## Li2BaCaP2 in P-3m1
MACE-MPA-0 (machine-learned potential) results
heat of formation: -0.97 eV/atom

## CuInPdTi in F-43m
DFT-PBEsol results
heat of formation: -0.39 eV/atom

## AlBi2O6Sc in R3
MACE-MPA-0 (machine-learned potential) results
heat of formation: -2.37 eV/atom

## Ge5S2SnTe4 in Cm
rev-vdW-DF2 results
remark: doubtful: it includes the strain energy of another functional's geometry
heat of formation: -0.22 eV/atom